{"compound": "homogeneous gas reaction in which NbI₅ and BCl₃ swap ligands to yield NbClI₄ and BCl₂I", "method": "ωB97X-D3(BJ)", "r(Nb–Cl) for the bond formed in the first product [angstrom]": 2.30, "first-product Mayer bond order for the newly created Nb–Cl bond": 1.17, "charge on Nb in the first product from Hirshfeld population analysis [e]": 0.51, "newly formed B–I bond distance in product 2 [angstrom]": 2.11, "Mayer bond order between the newly bonded B and I atoms in the second product": 1.32, "partial atomic charge of boron in the second product (Hirshfeld method) [e]": 0.11}
{"compound": "the gas-phase ligand exchange NbCl5 + Ga(CH3)3 → Nb(CH3)Cl4 + Ga(CH3)2Cl", "method": "ωB97X-D3(BJ)", "distance between the Nb and Cl atoms of the reacting bond in the first reactant [angstrom]": 2.30, "Mayer bond index for the Nb-Cl bond that reacts in the first reactant": 1.13, "Nb partial charge in the first reactant (Hirshfeld scheme) [e]": 0.74, "Ga–C bond length (reacting bond, second reactant) [angstrom]": 1.97, "Mayer bond order (MBO) of the reactive Ga–C bond in the second reactant": 1.03, "Ga Hirshfeld charge (reactant 2) [e]": 0.52}